Computed values

compound & symmetry & theory & result & measured \\
\hline
ordered Ba0.5Ca0.5Nb2O4 & P2/c & r2SCAN & density 5.97 g/cc; ΔE vs. competing phases 38 meV atom⁻¹; energy of cohesion 6.63 eV/atom & - \\
Ca4SnSeS4 & I4/m & r2SCAN & density 3.34 g/cc; ΔE vs. competing phases 50 meV atom⁻¹; energy of cohesion 4.60 eV/atom & - \\
KAuTe & P63/mmc & r2SCAN+rVV10 & density 6.64 g/cc; ΔE vs. competing phases -46 meV atom⁻¹; energy of cohesion 3.14 eV/atom; total DOS at the Fermi energy 0.02 per eV per atom & - \\
ZnBeTe2 & R3m & r2SCAN+rVV10 & density 5.41 g/cc; ΔE vs. competing phases 28 meV atom⁻¹; energy of cohesion 3.11 eV/atom & - \\
Ba3Ga3SbSi2O14 & P321 & r2SCAN & density 5.22 g/cc; ΔE vs. competing phases -40 meV atom⁻¹; energy of cohesion 5.57 eV/atom & - \\
Zr6FeAl2 & P-62m & PBEsol & density 6.22 g/cc; total DOS at the Fermi energy 1.21 per eV per atom & - \\
PoO2 & Fm-3m & r2SCAN & density 9.87 g/cc; energy of cohesion 3.63 eV/atom & density 8.9 g/cm³ \\
monoclinic As2Te3 & - & r2SCAN+D4 & density 5.98 g/cc; ΔE vs. competing phases -3 meV atom⁻¹ & density 6.25 g/cm³ (monoclinic) \\